Simulation summary

Compound & Space group & Theory & Result \\
\hline
O7 P4 Se1 & P1̄, no. 2 & r2SCAN + SOC & spin-splitting energy ΔE (VB) 0.00 meV; spin-splitting parameter α of the valence band 0.00 eV Å; conduction-band spin splitting Δ_c 0.00 meV; conduction band spin splitting parameter α_c 0.00 eV Å \\
Mo15 W1 & Cmmm, no. 65 & r²SCAN & E_form 0.0 eV atom⁻¹ \\
C2 Eu1 Na1 O6 & Pmc2₁, no. 26 & r²SCAN & magnetisation μ_0M 0.62 T \\
Se1 Te2 Zr2 & P3̄m1, no. 164 & r2SCAN+rVV10 & V_zz(Zr) -2.31 ×10²¹ V/m²; η of the EFG at Zr 0.00; magnitude of e²qQ/h at the Zr site 9.82 MHz; position of the highest-frequency peak in the zirconium NQR spectrum 2.95 MHz; V_zz(Te) -4.74 ×10²¹ V/m²; η of the EFG at Te 0.00 \\